First-principles data

Crystal, Space group, System, Method, Remark, Result
non-crystalline Ga₂O₃, -, "O atom (bonded to 3 Ga; 2.79 Å from the defect) at interstitial H (charge -1; as a hydroxyl; nearest metals Ga at 2.5 Å, Ga at 2.5 Å, Ga at 2.6 Å, Ga at 2.7 Å and Ga at 2.7 Å)", r²SCAN, "not checked against measurements; a learned potential made the glass; metals trap two of the electrons, and in HSE06 such forms are almost never as stable as charge +1; includes a lasting rearrangement of the glass; without the cell's charged background, about 0.2 eV higher per unit of positive charge; with the core hole its sign may differ", "initial-state ΔBE(O 1s) vs. the O mean in the defect-free film 0.46 eV; O 1s binding energy shift in the initial-state approximation, relative to the same atom without the defect -0.06 eV"
"wurtzite Al₀.₉₁₇B₀.₀₈₃N, 180° domain wall, (213̄0) wall plane", -, "an IDB* with a kink every 2½ cells, whose step moves those kinks, one random arrangement of 216 sites", r²SCAN+rVV10, -, monodomain lattice parameter a 3.061 angstrom; monodomain lattice parameter c 4.910 angstrom
gas-phase ion-pair formation e⁻ + GeMe(NH2)2 → Ge(NH2)2⁺ + CH3⁻ + e⁻, -, -, B2GP-PLYP-D3(BJ)//ωB97X-D3(BJ), not checked against measurements, thermochemical reaction threshold ΔE(0 K) 9.68 eV
pyrrole adsorbed on bare W(110), -, "coverage 0.88 per nm², intact", rev-vdW-DF2, the same calculation in r2SCAN+rVV10 missed its lab check, "E_slab+ads − E_slab − E_ads,free -2.39 eV"
amorphous HfO₂ with 6.7 OH/nm², -, "reaction [C6H5N]H* + Hf(OtBu)4 → [C6H5N]Hf(OtBu)3* + tBuOH (Hf(OtBu)4 = tetrakis(tert-butoxo)hafnium) at a full inhibitor layer of aniline (bound by aniline + OH* → C6H6N* + H2O; 4.2 per nm²), 1.19 nm² cell, gas at 10 Pa", transition-state theory on r²SCAN+rVV10, "not checked against measurements; crowded by its periodic images; from a constrained structure, not a true saddle; one patch of a glass that a learned potential made; the products lie above the transition state; with estimated vibrations", log10 of the prefactor of the reaction from the adsorbed state in s⁻¹ at 250 °C 8.8; log10 of the rate constant from the adsorbed state in s⁻¹ at 250 °C -18.3
gas-phase reaction AlH2(CH3) → Al(CH3) + H2, -, -, PBE0-D3(BJ), -, TS imaginary mode frequency (absolute value) 1323 cm-1; shortest Al-H distance in the transition state (breaking bond) 1.586 Å; longest Al-H distance in the transition state (breaking bond) 1.815 Å; TS distance of the nascent H–H bond 1.347 angstrom
the reactant complex of the gas-phase ligand exchange SiH3N(CH3)2 + Al(CH3)2Cl → SiH2ClN(CH3)2 + AlH(CH3)2, -, singlet, r²SCAN-D4//ωB97X-D3(BJ), not checked against measurements, relative enthalpy ΔH at 298 K (isolated reactants taken as zero) -109.3 kJ/mol
the reaction MoH2Cp2* → MoH2(Cp)* + (Cp)* on Mo(110) precovered with 11.4 O per nm², -, 1.75 nm² cell, harmonic transition-state theory on rev-vdW-DF2, "this method missed its lab check on clean surfaces' barriers; the layer has a lower arrangement that the search missed; the barrier may be far too high, as the path may not begin at the reactant's lowest pose; may be too fast, as any rise to the separated fragments isn't counted", "log10 k_fwd (s⁻¹) at 200 °C -6.4; log10 k_fwd (s⁻¹) at 300 °C -2.9; log10 k_fwd (s⁻¹) at 400 °C -0.4; log10 of the reactive uptake coefficient at 300 °C, excluding site blocking by the layer -4.9"
Si(100)-(2×1):H surface (one H per dimer atom) after substitution of F for H at 0.8 sites/nm², -, "recoil ejection of SiF from the surface, kick along the outward normal to the group SiF as a whole, which has 3 Si-Si bonds to the surface and whose Si lies 1.51 Å below the highest atom, 1.18 nm² cell at 0 K, one trajectory after a recoil of 8.685 eV", r²SCAN molecular dynamics, -, restoring force on the SiF group at t = 103.3 fs 0.92 eV/Å; restoring force on the SiF group at t = 131.8 fs 0.49 eV/Å
O_i in amorphous InGaZnO₄ generated with a cooling rate of 3 K/ps, -, "at a site where it rests at charge 0 as a peroxide ion, with O bonded to Zn at 1.97 Å, Ga at 2.11 Å, In at 2.29 Å, and O bonded to Zn at 2.08 Å, Zn at 2.14 Å", HSE06, "a learned potential made the glass; not checked against measurements, and a related check on crystals missed; a single hole may be bound too weakly; one site in one model; includes a lasting rearrangement of the glass", transition level ε(1-/0) measured down from the CBM 0.81 eV; transition level ε(1-/0) measured from the VBM 1.77 eV
bare Rh(111), -, "C atom (bonded to O and 2 C, and to Rh of the surface; C-O 1.36 Å, C-C 1.47 to 1.51 Å, C-surface Rh 2.16 Å) of intact adsorbed acetylacetone (enol), coverage 1.01 per nm²", r²SCAN on r²SCAN+rVV10 geometries, -, Bader atomic charge q(C) in the electronic ground state 0.56 e; Bader charge of C with the core hole (hole charge included) -0.49 e; increase in the adsorbate's Bader electron population with the core hole (an overestimate of the charge transfer) 0.92
"yttrium–titanium co-doped tetragonal Hf₀.₅Zr₀.₅O₂ (P42/nmc), on 12.5% and 6.25% of cation sites respectively, with 3.12% of O sites vacant as compensation", -, "stress-free, one quasi-random Hf13Zr13Y4Ti2O62 cell", HSE06, "not checked against measurements; the tetragonal cell is distorted, and is tetragonal only on average", computed bandgap (counting any defect levels) 5.18 eV
the reaction MoI4* + SiH3* → MoI3* + SiH3I* on Si-terminated Mo3Si(110), -, -, harmonic transition-state theory on optB88-vdW//rev-vdW-DF2, "the same calculation in rev-vdW-DF2 missed its lab check on barriers; a lower minimum lies just before the saddle; only an estimate, as no saddle converged", "common logarithm of the rate constant of the forward reaction in s⁻¹ per site, at 200 °C and unit coverages 1.7; common logarithm of the rate constant of the forward reaction in s⁻¹ per site, at 300 °C and unit coverages 3.7; common logarithm of the rate constant of the forward reaction in s⁻¹ per site, at 400 °C and unit coverages 5.1"
a 6-atom Au cluster on monolayer WSe2, -, unreacted with the surface, r²SCAN+rVV10, this method missed its lab check; the flat form isn't level, energy of the heaped or upright form less the flat-lying form -0.05 eV
Al3 Ni2, "P3̄m1, No. 164", "C at a vacancy trap on the Ni sublattice, C next to 4 Al", r²SCAN, "rough, from a coarse k-mesh", relaxation volume ΔV_rel -2.6 Å^3
monolayer NbOI₂ in the NbOI₂-type structure, -, "at +2% biaxial strain, in a form with the cell's two metals shifted opposite ways, on the polar form's lattice", LDA, not checked against measurements, energy difference ΔE (this structure minus the polar one) 2.50 meV per 8-atom cell
antipolar orthorhombic (Pbca) Hf0.5Zr0.5O2 with Ti on 6.25% of the cation sites, -, "clamped to the polar phase's (111) plane at -1% biaxial strain, in its own lowest orientation, one quasi-random Hf15Zr15Ti2O64 cell", r²SCAN, not checked against measurements, total energy difference with respect to the Pca2_1 ferroelectric film -13.9 meV per formula unit
electron-impact ion-pair formation from gas-phase TeCl(NH₂) giving Te(NH₂)⁺ and Cl⁻, -, -, ωB97M-V//ωB97X-D3(BJ), not checked against measurements; a ground state's spin is unsure, thermochemical reaction threshold ΔE(0 K) 7.32 eV
amorphous SiO2 with 4.1 OH per nm², -, "reaction [C8H11O2Si]* + Ru(tmm)(CO)3 → [C8H11O2Si]Ru(tmm)(CO)2* + CO (Ru(tmm)(CO)3 = tricarbonyl(trimethylenemethane)ruthenium) at a full inhibitor layer of trimethoxy(phenyl)silane (bound by SiPh(OMe)3 + H* → SiC8H11O2* + CH4O; 2.1 per nm²), 1.45 nm² cell, gas at 10 Pa", transition-state theory on ωB97M-V//r²SCAN+rVV10, not checked against measurements; an unconfirmed saddle; one patch of a glass that a learned potential made; the slab has a lower form; with estimated vibrations, "base-10 logarithm of the per-site net rate in s⁻¹ at 150 °C, assuming no competing reactions -13.2; base-10 logarithm of the per-site net rate in s⁻¹ at 250 °C, assuming no competing reactions -11.0; base-10 logarithm of the per-site net rate in s⁻¹ at 350 °C, assuming no competing reactions -9.5"
electron-impact ion-pair formation from gas-phase SbFBr giving SbF⁺ and Br⁻, -, -, r²SCAN-D4//ωB97X-D3(BJ), not checked against measurements, thermochemical reaction threshold ΔE(0 K) 8.30 eV
N on O's site in amorphous In-Ga-Zn oxide (In:Ga:Zn = 1:4:1), -, -, r²SCAN, "a learned potential made the glass; not checked against measurements, and a related check on crystals missed", "site-to-site spread (1σ) in the reaction energy of filling V_O from ½N₂ (empty q = 0, filled q = -1, EF at the CBM) 0.51 eV; site-to-site spread (1σ) in the reaction energy of filling V_O from ½N₂ (empty q = +2, filled q = -1, EF at the CBM) 0.69 eV"
copper, "Fm3̄m, No. 225", intrinsic stacking fault (ISF) on (111), RPBE on r²SCAN geometries, -, planar fault energy 39.7 mJ/m²
BN, F-43m, "F on N's site, neutral, 1e20 defects/cm³", r²SCAN + T-matrix and Boltzmann transport, "this method missed its lab check; rough, as a distortion around the defect is nearly unstable", defect contribution to the mean phonon scattering rate at 3 THz 1.9 ns⁻¹; defect contribution to the mean phonon scattering rate at 4 THz 18 ns⁻¹; defect contribution to the mean phonon scattering rate at 6 THz 77 ns⁻¹; defect contribution to the mean phonon scattering rate at 8 THz 150 ns⁻¹; defect contribution to the mean phonon scattering rate at 12 THz 82 ns⁻¹; defect contribution to the mean phonon scattering rate at 16 THz 140 ns⁻¹
amorphous 4:2:3 indium-gallium-zinc oxide, -, "O atom (bonded to 2 In and 2 Zn; 3.57 Å from the defect) at an O vacancy holding one H (charge -1; as H on metal; the missing O was bonded to 1 In, 1 Ga and 2 Zn; nearest metals In at 1.4 Å, In at 2.1 Å, In at 2.1 Å, Zn at 3.0 Å and Ga at 3.4 Å)", r²SCAN, "such values missed their lab check; a learned potential made the glass; metals trap two of the electrons, and in HSE06 such forms are almost never as stable as charge +1", electric quadrupole coupling constant C_Q of the O-17 nucleus -3.19 MHz; asymmetry ηQ of the quadrupole coupling tensor 0.66